First-principles data

SiO₂ on Si₀.₅Ge₀.₅(001) coherently strained to Si, Si dangling bond (backed by two Si and one Ge, a centre of the Pb family) near the interface, 0.9 Å into the Si0.5Ge0.5 from interface 1, total charge 0, reaction: Si• + NH3 → Si-NH2 + H by RPBE (remark: one path at one site in one model; the bonds that change differ from those named; the released atom ends up bonded, not free; may include a change elsewhere in the stack; not checked against measurements) → energy at the top of the minimum-energy path relative to the unreacted neutral dangling bond and isolated NH₃ 1.18 eV